Calculations on rhombohedral CuAgIrBr6 in R3, #146 (-1.2% biaxial strain in the (0001) plane) with optPBE-vdW (remark: doubtful: the smearing may have much effect on the result) yield a net moment of 0.10 μB/atom. Calculations on monoclinic FeAsO4 in C2, #5 with hybrid DFT (HSE06) yield a net moment of 0.00 μB/atom. With vdW-DF2, we obtain for Sr4CrFeO6 in C2/m (-1.6% uniaxial strain along [001]) a net moment of 0.17 μB/atom. Calculations on OsS2I12 in C2/m with DFT (LDA) yield a net moment of 0.11 μB/atom. With DFT (LDA), we obtain for orthorhombic ScMn2B6 in Immm, #71 (spins alternating (010) planes) a net moment of 0.00 μB/atom. With hybrid DFT (HSE06), we obtain for C12H36Br2P4Tc in I-42m (at 2 GPa) a net moment of 0.02 μB/atom. Calculations on Zr2V6SiGe3 in C2 with DFT-PBEsol yield a net moment of 0.07 μB/atom. Calculations on trigonal V2S3Se in P3m1, #156 with HSE06+D3(BJ) yield a net moment of 0.33 μB/atom. Calculations on TiCu2Al in P4/mmm with LAK yield a net moment of 0.23 μB/atom. With hybrid DFT (HSE06), we obtain for Mn3FeB3C in Pm (+2.4% biaxial strain in the (001) plane) (remark: doubtful: it relaxed to a cell whose proportions differ from the given one's by over 8%) a net moment of 1.54 μB/atom. With hybrid DFT (HSE06), we obtain for hexagonal Co4PdCu in P-6, #174 (+0.8% uniaxial strain along [11-20]) (remark: doubtful: the cells may be in different spin or electronic states, so their differences needn't come from the stated change) a net moment of 1.40 μB/atom. With DFT (LDA), we obtain for tetragonal CoAu2Al2 in I4/mmm, #139 a net moment of 0.32 μB/atom.